Simulation summary

monoclinic Ga2O3, complex formed by an Al dopant on a Ga site and interstitial O, charge -1, spin 1/2, on the Ga site with 6 O at a mean 2.00 Å, about C1 symmetry, nucleus: Ga with 6 O at 1.93 to 2.19 Å, 2.49 Å from the atom with the most spin | DD-PBE0 on HSE06 geometries (remark: this charge is never the stable one) | ⁶⁹Ga quadrupole coupling constant: 23.8 MHz | N↑ − N↓ in the atom's Voronoi cell: -0.006 electrons
bare Ru(0001), O atom (bonded to C, and to 2 Ru of the surface) of intact adsorbed HCHO, coverage 0.99 per nm² | r²SCAN+rVV10 | r(O-C): 1.40 Å | bond length between adsorbate O and surface Ru: 2.12 Å | z − z(top heavy atom of the adsorbate-free surface): 1.7 Å
hydroxylated (-111) surface of monoclinic HfO2 with 2.3 terminal and 2.3 bridging OH groups per nm², intact adsorbed thiophene, 0.76 nm⁻² coverage | r²SCAN on r²SCAN+rVV10 geometries | adsorbate-induced vacuum level shift relative to the adsorbate-free surface: -0.25 eV
InGaZnO4 (P2/m), Au dopant on a Ga site, ordered-cation model, N↑ − N↓ equivalent to 0 μB at q = 0 and 1 μB at q = -1 | DD-r²SCAN (remark: such barriers missed their lab check, and real ones can be far lower) | classical barrier for electron capture at charge state 0 (configuration-coordinate diagram): 0.01 eV | Marcus barrier for electron capture in charge state 0: 0.01 eV | hole capture barrier Eb (classical, CCD, initial charge state q = -1): 0.96 eV | Marcus-theory energy barrier to hole capture, initial charge -1: 0.49 eV
fourth transition state in the aqueous oxidation of the Si-Si bond of SiH(SiH3)F-SiH3 (a cluster model of silicon) by HO2⁻, 3 further explicit waters, etchant at 1 mol/L, multistep oxidation; at this point: Si-O forms, Si-Si breaks, O-O breaks and H transfer | ωB97M-V/SMD//B3LYP-D4 | Wiberg bond order (WBO) of the silicon–silicon bond to the leaving group: 0.69 | q_IAO(central Si): 0.93 e | q_IAO(leaving Si): 0.28 e
model of the native oxide film on cobalt, wurtzite CoO(0001) with bridging OH at a surface density of 5.7 nm⁻², reaction [C6H5N]H* + MoCl5 → [C6H5N]MoCl4* + HCl at a full inhibitor layer of aniline (bound by aniline + OH* → C6H6N* + H2O; 3.6 per nm²), in-plane cell area 1.40 nm² | HSE06-D3(BJ)//r²SCAN+rVV10 (remark: not checked against measurements; from a constrained structure, not a true saddle; its electronic state is in doubt) | apparent activation energy relative to the separated reactants: -1.01 eV
saddle point for the gas-phase B(CH3)3 + AlCl3 → BCl(CH3)2 + Al(CH3)Cl2 ligand-exchange reaction, singlet pathway | ωB97X-D3(BJ) | unsigned imaginary frequency νi: 244 cm^-1 | Σq_Hirshfeld (atoms of reactant 1): 0.05 e
4-cation-layer unsupported (101) slab of anatase TiO2 (space group I41/amd), (2×1) surface cell, 2 extra O in peroxide form per face per 39 Å² | LDA on r²SCAN+rVV10 geometries (remark: not checked against measurements) | surface formation energy (mean of both faces, relative to the crystal and free O2 at 0 K): 0.89 J/m² | adsorption energy per O atom as peroxide, relative to the bare film and O2 (negative if favorable): 0.134 eV | vacuum-level difference ΔE_vac between the two sides (absolute value): 0.01 eV